Simulation summary

crystal & space group & case & method & remark & calculated E$_{gap}$ [eV] \\
\hline
Al8C4S3O & R3m & +1% biaxial strain in the (0001) plane & HSE06@PBE & - & 1.28 \\
In$_4$SeS$_3$ & Pm & - & GW (G0W0 from PBE) & - & 1.32 \\
AuCo$_2$Sn & P$\bar{6}$m2 & - & PW91 & - & 0.00 \\
Ga$_6$AlSb$_7$ & Imm2 & at a pressure of 1.5 GPa & r2SCAN meta-GGA & - & 0.77 \\
Zr2TiSSe5 & Cm & +2% uniaxial strain along [010] & PBE+D3(BJ) & - & 0.00 \\
Ge2SiC & Pmm2 & at 7.5 GPa & PW91 & - & 0.00 \\
B2 HfCo & Pm$\bar{3}$m & at a pressure of 12 GPa & DFT-LDA & not the ground state & 0.00 \\
Ti$_2$CuAl & Cmmm & at a pressure of 2 GPa & optB88-vdW & - & 0.00 \\